DFT results

| formula | system | functional | remark | result |
|---|---|---|---|---|
| W (110), bare | reaction SiH3(NiPr2) → SiH3* + NiPr2* (SiH3(NiPr2) = (diisopropylamino)silane) at a full inhibitor layer of butanethiol (bound by BuSH → C4H9* + S* + ½ H2; 2.7 per nm²), 1.48 nm² cell, gas at 10 Pa | transition-state theory on optB88-vdW//r2SCAN+rVV10 | not checked against measurements; an unconfirmed saddle; the inhibitors move aside, over an unknown barrier; the product can fall back, so it assumes a further step that takes 1 s; with estimated vibrations | log₁₀ of the net reaction rate per surface site (s⁻¹) at 150 °C, side reactions ignored -20.5; log₁₀ of the net reaction rate per surface site (s⁻¹) at 250 °C, side reactions ignored -17.2; log₁₀ of the net reaction rate per surface site (s⁻¹) at 350 °C, side reactions ignored -16.7 |
| a-Al2O3 with an OH site density of 7.2 sites/nm² | reaction [C4H9O3P]H* + MoCl5 → [C4H9O3P]MoCl4* + HCl at a full inhibitor layer of butylphosphonic acid (bound by BuPO3H2 + OH* → PC4H10O3* + H2O; 5.4 per nm²), 1.11 nm² cell, gas at 10 Pa | transition-state theory on optB88-vdW//r2SCAN+rVV10 | not checked against measurements; a chelated product may be lower; from a constrained structure, not a true saddle; one patch of a glass that a learned potential made; the reference layer relaxed to a lower form; the slab has a lower form; the true top may be higher; with estimated vibrations | log₁₀ of the net reaction rate per surface site (s⁻¹) at 250 °C, side reactions ignored -11.7; log₁₀ of the net reaction rate per surface site (s⁻¹) at 400 °C, side reactions ignored -9.6; log₁₀ of the net reaction rate per surface site (s⁻¹) at 550 °C, side reactions ignored -8.3 |
| Co (0001), bare | reaction MoCl5 → MoCl4* + Cl*, 0.84 nm² cell, gas at 10 Pa | transition-state theory on rev-vdW-DF2//r2SCAN+rVV10 | this method missed its lab check on sticking probabilities; an upper limit; its electronic state is in doubt; no saddle was found; the adsorbed molecule has a nearly broken bond | log₁₀ of the net reaction rate per surface site (s⁻¹) at 150 °C, side reactions ignored 4.2; log₁₀ of the net reaction rate per surface site (s⁻¹) at 250 °C, side reactions ignored 4.1; log₁₀ of the net reaction rate per surface site (s⁻¹) at 350 °C, side reactions ignored 4.1; log₁₀ of the net reaction rate per surface site (s⁻¹) at 450 °C, side reactions ignored 4.1 |
| amorphous TiO2 with 4.1 OH per nm² | reaction aniline → aniline* (which only swaps a proton with the surface), 1.46 nm² cell, gas at 10 Pa | transition-state theory on HSE06-D3(BJ)//r2SCAN+rVV10 | r2SCAN+rVV10 missed its lab check on sticking probabilities; one patch of a glass that a learned potential made; other bonds change too; the product can fall back, so it assumes a further step that takes 1 s; the saddle may be that of another motion; the step only swaps a proton, and leaves the molecule whole; with estimated vibrations | log₁₀ of the net reaction rate per surface site (s⁻¹) at 150 °C, side reactions ignored -2.5; log₁₀ of the net reaction rate per surface site (s⁻¹) at 250 °C, side reactions ignored -2.4; log₁₀ of the net reaction rate per surface site (s⁻¹) at 350 °C, side reactions ignored -4.2; log₁₀ of the net reaction rate per surface site (s⁻¹) at 450 °C, side reactions ignored -5.5 |
| m-ZrO2(-111) hydroxylated with 4.5 bridging OH nm⁻² | reaction O-[C3H9Si]* + HfCl4 → O-HfCl3* + [C3H9Si]Cl at a full inhibitor layer of (dimethylamino)trimethylsilane (bound by SiMe3(NMe2) + H* → SiC3H9* + C2H7N; 3.0 per nm²), less one molecule per cell,, 1.33 nm² cell, gas at 10 Pa | transition-state theory on optB88-vdW//r2SCAN+rVV10 | not checked against measurements; with estimated vibrations | log₁₀ of the net reaction rate per surface site (s⁻¹) at 150 °C, side reactions ignored -1.7; log₁₀ of the net reaction rate per surface site (s⁻¹) at 250 °C, side reactions ignored 1.1; log₁₀ of the net reaction rate per surface site (s⁻¹) at 350 °C, side reactions ignored 3.0 |
| clean (100) surface of TiN | reaction [C2H3O2]* + MoF6 → F* + [C2H3O2]MoF5* at a full inhibitor layer of acetic acid (bound by AcOH → C2H3O2* + ½ H2; 5.6 per nm²), less one molecule per cell,, 1.78 nm² cell, gas at 10 Pa | transition-state theory on optB88-vdW//r2SCAN+rVV10 | not checked against measurements; other bonds change too; the product can fall back, so it assumes a further step that takes 1 s; with estimated vibrations | log₁₀ of the net reaction rate per surface site (s⁻¹) at 250 °C, side reactions ignored -16.9; log₁₀ of the net reaction rate per surface site (s⁻¹) at 400 °C, side reactions ignored -13.1; log₁₀ of the net reaction rate per surface site (s⁻¹) at 550 °C, side reactions ignored -10.7 |
| β-Si3N4(0001) with 6.0 OH and 6.0 NH per nm², carrying the product of O-H* + MoO2Br2 → O-MoO2Br* + HBr | reaction MoO2Br* + H2 → MoHO2* + HBr, 1.50 nm² cell, gas at 10 Pa | transition-state theory on ωB97M-V//r2SCAN+rVV10 | not checked against measurements; the reference surface relaxed to a lower form; the slab has a lower form | log₁₀ of the net reaction rate per surface site (s⁻¹) at 150 °C, side reactions ignored -14.8; log₁₀ of the net reaction rate per surface site (s⁻¹) at 250 °C, side reactions ignored -11.6; log₁₀ of the net reaction rate per surface site (s⁻¹) at 350 °C, side reactions ignored -9.4; log₁₀ of the net reaction rate per surface site (s⁻¹) at 450 °C, side reactions ignored -7.8 |
| Si(100)-(2×1):H with one H per dimer atom | reaction MoOF4 → MoOF3* + F* (opening one of the surface's Si-Si bonds), 1.18 nm² cell, gas at 10 Pa | transition-state theory on optB88-vdW//r2SCAN+rVV10 | r2SCAN+rVV10 missed its lab check on sticking probabilities; a lower path may exist; a spin crossing wasn't calculated; a structure isn't fully relaxed; an electron probably moves on adsorption; the product can fall back, so it assumes a further step that takes 1 s; with estimated vibrations | log₁₀ of the net reaction rate per surface site (s⁻¹) at 150 °C, side reactions ignored -8.4; log₁₀ of the net reaction rate per surface site (s⁻¹) at 250 °C, side reactions ignored -7.9; log₁₀ of the net reaction rate per surface site (s⁻¹) at 350 °C, side reactions ignored -8.6; log₁₀ of the net reaction rate per surface site (s⁻¹) at 450 °C, side reactions ignored -9.2 |
| Cu2O(100) model of the Cu native oxide, with 5.6 bridging OH sites per nm² | reaction Hf(NMe2)4 → Hf(NMe2)3* + NMe2* (Hf(NMe2)4 = tetrakis(dimethylamido)hafnium) at a full inhibitor layer of bis(dimethylamino)dimethylsilane (bound by SiMe2(NMe2)2 + H* → SiC4H12N* + C2H7N; 1.4 per nm²), 1.43 nm² cell, gas at 10 Pa | transition-state theory on r2SCAN+rVV10 | not checked against measurements; from a constrained structure, not a true saddle; in the adsorbed product the ligand only bridges to the surface; the product can fall back, so it assumes a further step that takes 1 s; with estimated vibrations | log₁₀ of the net reaction rate per surface site (s⁻¹) at 150 °C, side reactions ignored -27.2; log₁₀ of the net reaction rate per surface site (s⁻¹) at 250 °C, side reactions ignored -25.6; log₁₀ of the net reaction rate per surface site (s⁻¹) at 350 °C, side reactions ignored -24.4 |
| amorphous HfO2 with 6.7 OH per nm² | reaction O-H* + HfI4 → O-HfI3* + HI at a full inhibitor layer of acetylacetone (enol) (bound by Hacac + OH* → C5H7O2* + H2O; 3.3 per nm²), less one molecule per cell,, 1.19 nm² cell, gas at 10 Pa | transition-state theory on ωB97M-V//r2SCAN+rVV10 | not checked against measurements; an unconfirmed saddle; one patch of a glass that a learned potential made; the separated products may be too high; with estimated vibrations | log₁₀ of the net reaction rate per surface site (s⁻¹) at 150 °C, side reactions ignored -2.9; log₁₀ of the net reaction rate per surface site (s⁻¹) at 250 °C, side reactions ignored 0.1; log₁₀ of the net reaction rate per surface site (s⁻¹) at 350 °C, side reactions ignored 2.1 |
| amorphous WO3 surface bearing 4.1 OH groups per square nanometer, a model of the native oxide on W metal | reaction O-H* + MoO2Br2 → O-MoO2Br* + HBr, 1.46 nm² cell, gas at 10 Pa | transition-state theory on HSE06-D3(BJ)//r2SCAN+rVV10 | r2SCAN+rVV10 missed its lab check on sticking probabilities; one patch of a glass that a learned potential made | log₁₀ of the net reaction rate per surface site (s⁻¹) at 150 °C, side reactions ignored 1.3; log₁₀ of the net reaction rate per surface site (s⁻¹) at 250 °C, side reactions ignored 0.8; log₁₀ of the net reaction rate per surface site (s⁻¹) at 350 °C, side reactions ignored 0.5; log₁₀ of the net reaction rate per surface site (s⁻¹) at 450 °C, side reactions ignored 0.3 |
| a-SiO2 with an OH site density of 4.1 sites/nm² | reaction O-[C3H9Si]* + Ru(EtCp)2 → O-Ru(EtCp)* + [C3H9Si]EtCp (Ru(EtCp)2 = bis(ethylcyclopentadienyl)ruthenium) at a full inhibitor layer of (diethylamino)trimethylsilane (bound by SiMe3(NEt2) + H* → SiC3H9* + C4H11N; 2.8 per nm²), less one molecule per cell,, 1.45 nm² cell, gas at 10 Pa | transition-state theory on optB88-vdW//r2SCAN+rVV10 | not checked against measurements; a higher saddle may lie on the way; from a constrained structure, not a true saddle; one patch of a glass that a learned potential made; the slab has a lower form; with estimated vibrations | log₁₀ of the net reaction rate per surface site (s⁻¹) at 150 °C, side reactions ignored -37.9; log₁₀ of the net reaction rate per surface site (s⁻¹) at 250 °C, side reactions ignored -31.3; log₁₀ of the net reaction rate per surface site (s⁻¹) at 350 °C, side reactions ignored -26.8 |
| amorphous MoO3 with 4.1 OH per nm² (a model of molybdenum's native oxide) | reaction [C2H5O]* + MoCl5 → Cl* + [C2H5O]MoCl4 at a full inhibitor layer of ethanol (bound by EtOH + OH* → C2H5O* + H2O; 3.4 per nm²), 1.46 nm² cell, gas at 10 Pa | transition-state theory on r2SCAN+rVV10 | not checked against measurements; from a constrained structure, not a true saddle; in the adsorbed product the ligand only bridges to the surface; one patch of a glass that a learned potential made; the products lie above the transition state; with estimated vibrations | log₁₀ of the net reaction rate per surface site (s⁻¹) at 250 °C, side reactions ignored 4.1; log₁₀ of the net reaction rate per surface site (s⁻¹) at 400 °C, side reactions ignored 4.0; log₁₀ of the net reaction rate per surface site (s⁻¹) at 550 °C, side reactions ignored 3.7 |
| Mo (110), bare | reaction Mo(NtBu)2(NMe2)2 → Mo(NtBu)(NMe2)2* + NtBu* (Mo(NtBu)2(NMe2)2 = bis(tert-butylimido)bis(dimethylamido)molybdenum) at a full inhibitor layer of ethanol (bound by EtOH → C2H5O* + ½ H2; 5.9 per nm²), 1.54 nm² cell, gas at 10 Pa | transition-state theory on optB88-vdW//r2SCAN+rVV10 | not checked against measurements; a structure isn't fully relaxed; from a constrained structure, not a true saddle; the final products' energy is unknown; the inhibitors move aside, over an unknown barrier; with estimated vibrations | log₁₀ of the net reaction rate per surface site (s⁻¹) at 150 °C, side reactions ignored -52.8; log₁₀ of the net reaction rate per surface site (s⁻¹) at 250 °C, side reactions ignored -43.9; log₁₀ of the net reaction rate per surface site (s⁻¹) at 350 °C, side reactions ignored -37.8 |
| GaN(0001) with θ(OH) = 0.75 and θ(H2O) = 0.25 per top-layer Ga atom | reaction O-H* + SiMe3(NMe2) → O-SiMe3* + HNMe2 (SiMe3(NMe2) = (dimethylamino)trimethylsilane), 1.05 nm² cell, gas at 10 Pa | transition-state theory on HSE06-D3(BJ)//r2SCAN+rVV10 | r2SCAN+rVV10 missed its lab check on sticking probabilities; the polar slab has an unscreened field; the saddle may be that of another motion; the slab has a lower form; with estimated vibrations | log₁₀ of the net reaction rate per surface site (s⁻¹) at 150 °C, side reactions ignored -15.2; log₁₀ of the net reaction rate per surface site (s⁻¹) at 250 °C, side reactions ignored -13.3; log₁₀ of the net reaction rate per surface site (s⁻¹) at 350 °C, side reactions ignored -11.9; log₁₀ of the net reaction rate per surface site (s⁻¹) at 450 °C, side reactions ignored -10.9 |
| Ru (0001), bare | reaction [C4H10O3P]H* + Ru(EtCp)2 → [C4H10O3P]Ru(EtCp)* + EtCpH (Ru(EtCp)2 = bis(ethylcyclopentadienyl)ruthenium) at a full inhibitor layer of butylphosphonic acid (bound by BuPO3H2 → PC4H10O3* + ½ H2; 5.7 per nm²), less one molecule per cell,, 1.57 nm² cell, gas at 10 Pa | transition-state theory on r2SCAN+rVV10 | not checked against measurements; from a constrained structure, not a true saddle; the final products' energy is unknown; the reference layer relaxed to a lower form; with estimated vibrations | log₁₀ of the net reaction rate per surface site (s⁻¹) at 150 °C, side reactions ignored -39.4; log₁₀ of the net reaction rate per surface site (s⁻¹) at 250 °C, side reactions ignored -32.2; log₁₀ of the net reaction rate per surface site (s⁻¹) at 350 °C, side reactions ignored -27.2 |
| clean (110) surface of NiAl | reaction Hf(NMe2)4 → C8H23HfN4* + H* (by C-H scission; Hf(NMe2)4 = tetrakis(dimethylamido)hafnium) at a full inhibitor layer of aniline (bound by aniline → C6H6N* + ½ H2; 4.3 per nm²), less one molecule per cell,, 0.92 nm² cell, gas at 10 Pa | transition-state theory on rev-vdW-DF2//r2SCAN+rVV10 | not checked against measurements; a product has no bond to the surface, and might desorb; assumes that the H is carried off; crowded by its periodic images; with estimated vibrations | log₁₀ of the net reaction rate per surface site (s⁻¹) at 150 °C, side reactions ignored -15.8; log₁₀ of the net reaction rate per surface site (s⁻¹) at 250 °C, side reactions ignored -14.0; log₁₀ of the net reaction rate per surface site (s⁻¹) at 350 °C, side reactions ignored -12.8 |
| amorphous Si2N2O with 1.7 NH2, 3.4 OH and 3.4 NH per nm² | reaction N-H* + Ge2H6 → N-GeH3* + GeH4, 1.18 nm² cell, gas at 10 Pa | transition-state theory on HSE06-D3(BJ)//r2SCAN+rVV10 | r2SCAN+rVV10 missed its lab check on sticking probabilities; a higher saddle may lie on the way; an approximate top, which may be no true saddle; its edge-sharing tetrahedra may be unusually reactive; one patch of a glass that a learned potential made; the slab has a lower form; with estimated vibrations | log₁₀ of the net reaction rate per surface site (s⁻¹) at 150 °C, side reactions ignored -14.7; log₁₀ of the net reaction rate per surface site (s⁻¹) at 250 °C, side reactions ignored -11.9; log₁₀ of the net reaction rate per surface site (s⁻¹) at 350 °C, side reactions ignored -10.0; log₁₀ of the net reaction rate per surface site (s⁻¹) at 450 °C, side reactions ignored -8.6 |
| Cu (111), bare | reaction HfCpCl3 → HfCl3* + C5H5* (HfCpCl3 = trichloro(cyclopentadienyl)hafnium) at a full inhibitor layer of aniline (bound by aniline → C6H6N* + ½ H2; 5.4 per nm²), less one molecule per cell,, 1.48 nm² cell, gas at 10 Pa | transition-state theory on r2SCAN+rVV10 | not checked against measurements; the product can fall back, so it assumes a further step that takes 1 s; the top may be a constrained point on the way into the layer; with estimated vibrations | log₁₀ of the net reaction rate per surface site (s⁻¹) at 150 °C, side reactions ignored -32.1; log₁₀ of the net reaction rate per surface site (s⁻¹) at 250 °C, side reactions ignored -28.6; log₁₀ of the net reaction rate per surface site (s⁻¹) at 350 °C, side reactions ignored -26.2 |
| 4H-SiC(0001), with one H on each top Si atom | reaction Si-H* + MoOCl4 → Si-MoOCl3* + HCl, 0.98 nm² cell, gas at 10 Pa | transition-state theory on optB88-vdW//r2SCAN+rVV10 | r2SCAN+rVV10 missed its lab check on sticking probabilities; a lower path may exist; a spin crossing wasn't calculated; a structure isn't fully relaxed; an electron probably moves on adsorption; on the hexagonally stacked one of this polytype's two terraces; the product isn't quite the equation's; with estimated vibrations | log₁₀ of the net reaction rate per surface site (s⁻¹) at 150 °C, side reactions ignored -25.6; log₁₀ of the net reaction rate per surface site (s⁻¹) at 250 °C, side reactions ignored -20.9; log₁₀ of the net reaction rate per surface site (s⁻¹) at 350 °C, side reactions ignored -17.7; log₁₀ of the net reaction rate per surface site (s⁻¹) at 450 °C, side reactions ignored -15.3 |
| a-Ta2O5 (4.7 OH/nm²) after the reaction O-H* + Ru(tmm)(CO)3 → O-Ru(CO)3(tmm·H)* | reaction Ru(CO)3(tmm·H)* + H2 → RuH(CO)3* + tmm·H2, 1.27 nm² cell, gas at 10 Pa | transition-state theory on r2SCAN+rVV10 | not checked against measurements; one patch of a glass that a learned potential made; the slab has a lower form; with estimated vibrations | log₁₀ of the net reaction rate per surface site (s⁻¹) at 150 °C, side reactions ignored -10.2; log₁₀ of the net reaction rate per surface site (s⁻¹) at 250 °C, side reactions ignored -7.7; log₁₀ of the net reaction rate per surface site (s⁻¹) at 350 °C, side reactions ignored -6.0; log₁₀ of the net reaction rate per surface site (s⁻¹) at 450 °C, side reactions ignored -4.8 |